Calculated properties

Crystal; Space group; Case; Method; Remark; Defect formation energy [eV]
RuAl2; I4/mmm; neutral H interstitial, 27-atom cell, Al-rich; LAK; doubtful: it includes the strain energy of another functional's geometry; 1.31
PbBr₂; P6₃mc; neutral point defect Va_Br (site 1 of 2), 24-atom host supercell, Br-rich regime; LDA; -; 3.09